compound  symmetry  method  volume [Å³ per atom]
rhombohedral Ni1 Si4 Ta1  R-3m  PET-OMat-S (machine-learned potential)  15.0
La2FeZnO6  R-3  DFT (PBEsol)  11.4
monoclinic As1 In1 S1  P2_1/m  DFT (PBEsol)  21.3
orthorhombic Ba2 Cd1 O3  Immm  DFT (PBEsol)  18.0
Sr2Mg2Ag4Al3In  Cm  r2SCAN+D4  22.8
orthorhombic C1 Hf2 N1 Zr2  Cmmm  OFR2  16.0
Ca2LaN2  R-3m  HSE06+D3(BJ)  21.0
CaAu3SnGe  P-6m2  rev-vdW-DF2  22.7
hexagonal Ba1 P1 Pt1  P-6m2  DFT (LDA)  23.0
cubic Co1 Mg1 Sb1  F-43m  MS2  17.8
tetragonal strontium disulfide  I4/mcm  PET-OMAD-S (machine-learned potential)  23.0
monoclinic ordered Mg0.5Zn0.5Se  Cm  DFT (PBEsol)  24.2